r2SCAN predicts that Hf₃Ir₂Au₃ (P6̄2m, #189) has a zz component of the Ir electric-field-gradient tensor in its principal axis system of 21.4 ×10²¹ V/m² and an Ir-site field-gradient asymmetry parameter of 0.00.
r2SCAN+rVV10 predicts that C12H16AuS8 (P1) has a zz component of the Au electric-field-gradient tensor in its principal axis system of 18.6 ×10²¹ V/m², an Au-site field-gradient asymmetry parameter of 0.52, a magnitude of e²qQ/h at the Au site of 246 MHz and a highest Au NQR frequency of 128 MHz.
r2SCAN predicts that NaIr₃B₂ (P6/mmm, #191) has a zz component of the Ir electric-field-gradient tensor in its principal axis system of 16.3 ×10²¹ V/m² and an Ir-site field-gradient asymmetry parameter of 0.25.
r2SCAN predicts that La7S (Cmcm) has a zz component of the S electric-field-gradient tensor in its principal axis system of 1.41 ×10²¹ V/m², a S-site field-gradient asymmetry parameter of 0.87, a magnitude of e²qQ/h at the S site of 2.36 MHz and a highest S NQR frequency of 1.32 MHz.
r2SCAN gives NbPt₃Al₂ (P4/mmm, #123) a zz component of the Nb electric-field-gradient tensor in its principal axis system of 0.57 ×10²¹ V/m², a magnitude of e²qQ/h at the Nb site of 4.38 MHz and a highest Nb NQR frequency of 0.730 MHz.
r2SCAN+rVV10 predicts that Ba₄AuGa (P4/mmm, #123) has a zz component of the Au electric-field-gradient tensor in its principal axis system of 3.15 ×10²¹ V/m², an Au-site field-gradient asymmetry parameter of 0.00, a magnitude of e²qQ/h at the Au site of 41.7 MHz, a highest Au NQR frequency of 20.9 MHz, a zz component of the Ga electric-field-gradient tensor in its principal axis system of -2.67 ×10²¹ V/m² and a magnitude of e²qQ/h at the Ga site of 11.0 MHz.
r2SCAN predicts that ZrPd₉Au₂ (P4/mmm, #123) has a zz component of the Au electric-field-gradient tensor in its principal axis system of 1.49 ×10²¹ V/m² and an Au-site field-gradient asymmetry parameter of 0.00.
r2SCAN gives Mg2InIrO6 (R3) a zz component of the Ir electric-field-gradient tensor in its principal axis system of 26.2 ×10²¹ V/m² and an Ir-site field-gradient asymmetry parameter of 0.14.
r2SCAN predicts that Y₂CuAu (Amm2, #38) has a zz component of the Au electric-field-gradient tensor in its principal axis system of 23.3 ×10²¹ V/m² and an Au-site field-gradient asymmetry parameter of 0.74.
r2SCAN+rVV10 predicts that Fr₄HgAs₂ (R3̄m, #166) has a zz component of the Hg electric-field-gradient tensor in its principal axis system of -70.8 ×10²¹ V/m², a Hg-site field-gradient asymmetry parameter of 0.00, a magnitude of e²qQ/h at the Hg site of 663 MHz and a highest Hg NQR frequency of 331 MHz.
r2SCAN gives La₃PtGe₂ (Pnma, #62) a zz component of the Pt electric-field-gradient tensor in its principal axis system of 49.2 ×10²¹ V/m² and a Pt-site field-gradient asymmetry parameter of 0.23.
r2SCAN predicts that Ba₂Au₆ZnGa (R3̄m, #166) has a zz component of the Au electric-field-gradient tensor in its principal axis system of -23.2 ×10²¹ V/m² and an Au-site field-gradient asymmetry parameter of 0.39.
r2SCAN gives HfIr₃Zn₂ (Cmmm, #65) a zz component of the Hf electric-field-gradient tensor in its principal axis system of -2.29 ×10²¹ V/m², a magnitude of e²qQ/h at the Hf site of 186 MHz and a highest Hf NQR frequency of 36.6 MHz.
r2SCAN+rVV10 predicts that Ca₂HgSb (Amm2, #38) has a zz component of the Hg electric-field-gradient tensor in its principal axis system of 12.7 ×10²¹ V/m², a Hg-site field-gradient asymmetry parameter of 0.88, a magnitude of e²qQ/h at the Hg site of 119 MHz and a highest Hg NQR frequency of 66.7 MHz.
r2SCAN+rVV10 gives ordered Mg₀.₅Hg₀.₅Te (R3m, #160) a zz component of the Hg electric-field-gradient tensor in its principal axis system of 0.21 ×10²¹ V/m² and a Hg-site field-gradient asymmetry parameter of 0.00.
r2SCAN gives LuAuSi (P6̄m2, #187) a zz component of the Au electric-field-gradient tensor in its principal axis system of 14.2 ×10²¹ V/m², an Au-site field-gradient asymmetry parameter of 0.00, a magnitude of e²qQ/h at the Au site of 188 MHz and a highest Au NQR frequency of 94.0 MHz.
r2SCAN gives La6FeAu2 (P21/c) a zz component of the Au electric-field-gradient tensor in its principal axis system of 10.6 ×10²¹ V/m², an Au-site field-gradient asymmetry parameter of 0.81, a magnitude of e²qQ/h at the Au site of 141 MHz and a highest Au NQR frequency of 77.6 MHz.
r2SCAN predicts that BaPtCd2 (Cmcm) has a zz component of the Pt electric-field-gradient tensor in its principal axis system of 21.5 ×10²¹ V/m² and a Pt-site field-gradient asymmetry parameter of 0.47.
r2SCAN gives LaAuGe₃ (I4mm, #107) a zz component of the Au electric-field-gradient tensor in its principal axis system of -7.73 ×10²¹ V/m² and an Au-site field-gradient asymmetry parameter of 0.00.
r2SCAN gives Au2Zn8Sn (C2/m) a zz component of the Au electric-field-gradient tensor in its principal axis system of -6.39 ×10²¹ V/m², an Au-site field-gradient asymmetry parameter of 0.36, a magnitude of e²qQ/h at the Au site of 84.5 MHz and a highest Au NQR frequency of 43.1 MHz.
r2SCAN gives Pt₂AuIn₄ (R3̄m, #166) a zz component of the Pt electric-field-gradient tensor in its principal axis system of -18.6 ×10²¹ V/m², a Pt-site field-gradient asymmetry parameter of 0.00, a zz component of the Au electric-field-gradient tensor in its principal axis system of -34.9 ×10²¹ V/m², an Au-site field-gradient asymmetry parameter of 0.00, a magnitude of e²qQ/h at the Au site of 461 MHz and a highest Au NQR frequency of 231 MHz.
r2SCAN predicts that NdIr2 (Fd-3m) has a zz component of the Ir electric-field-gradient tensor in its principal axis system of -22.4 ×10²¹ V/m², an Ir-site field-gradient asymmetry parameter of 0.00, a magnitude of e²qQ/h at the Ir site of 443 MHz and a highest Ir NQR frequency of 221 MHz.
r2SCAN+rVV10 gives PdAuBi₆ (R3̄, #148) a zz component of the Pd electric-field-gradient tensor in its principal axis system of 1.16 ×10²¹ V/m², a magnitude of e²qQ/h at the Pd site of 18.6 MHz, a highest Pd NQR frequency of 5.57 MHz, a zz component of the Au electric-field-gradient tensor in its principal axis system of 10.8 ×10²¹ V/m² and an Au-site field-gradient asymmetry parameter of 0.00.
r2SCAN predicts that RhPt₂Zn (P4/mmm, #123) has a zz component of the Pt electric-field-gradient tensor in its principal axis system of 7.09 ×10²¹ V/m² and a Pt-site field-gradient asymmetry parameter of 0.00.